* monoclinic HfO2 [P21/c], In on Hf's site next to interstitial Cu, charge +1, spin 1/2, about C1 symmetry, nucleus: Cu with 4 O at 1.90 to 1.93 Å, 1 In at 2.51 Å and 1 Hf at 2.58 Å, part of the defect and with the most spin: HSE06 (remark: not checked against measurements) nuclear quadrupole coupling constant e²qQ/h of ⁶³Cu 24.4 MHz, quadrupole asymmetry parameter 0.10
* alpha-quartz silicon(IV) oxide [P3221], Cu_i–Mg_Si, charge +2, spin 3/2, about C1 symmetry, nucleus: Cu with 3 O at 1.85 to 1.94 Å, part of the defect, 3.95 Å from the atom with the most spin: HSE06 (remark: not checked against measurements) nuclear quadrupole coupling constant e²qQ/h of ⁶³Cu 81.8 MHz, quadrupole asymmetry parameter 0.33